DD-PBE0 predicts that the O2 interstitial in amorphous InGaZnO4 with a low mass density of 5.53 g cm⁻³ (adjacent to a void, where the charge 0 state is a triplet O2 molecule with no metal bound to either O, Fermi energy at the conduction band edge, relative to gaseous O2) (remark: a learned potential made the glass; not checked against measurements, and a related check on crystals missed; without dispersion; one site in one model; includes a lasting rearrangement of the glass) has a formation energy at charge -2 of -1.22 eV.
PBE0-D3(BJ)//ωB97X-D3(BJ) gives the gas-phase dissociative electron attachment e⁻ + AlBr3(CO) → AlBr2(CO)⁻ (as loosely held pieces) + Br (remark: not checked against measurements) a thermodynamic threshold energy at 0 K of 2.14 eV.
r²SCAN+rVV10 gives a free-standing (110) slab of monoclinic (P21/c) Hf0.5Zr0.5O2 with 8 cation layers (alternating Hf/Zr planes, (1×2) surface cell, no adsorbates) (remark: not checked against measurements) a bond length averaged over cation layer 1 counting inward from the surface with the higher vacuum level E_vac of 2.070 Å, a bond length averaged over cation layer 2 counting inward from the surface with the higher vacuum level E_vac of 2.129 Å, a bond length averaged over cation layer 3 counting inward from the surface with the higher vacuum level E_vac of 2.125 Å, a bond length averaged over cation layer 4 counting inward from the surface with the higher vacuum level E_vac of 2.131 Å, a bond length averaged over cation layer 5 counting inward from the surface with the higher vacuum level E_vac of 2.131 Å and a bond length averaged over cation layer 6 counting inward from the surface with the higher vacuum level E_vac of 2.125 Å.
RPBE//rev-vdW-DF2 gives surface decomposition of SiCl3F* to SiCl2F* + Cl* on the Si termination of NiSi2(111) (remark: not checked against measurements) a reaction energy at infinite separation of the adsorbed species of -0.76 eV.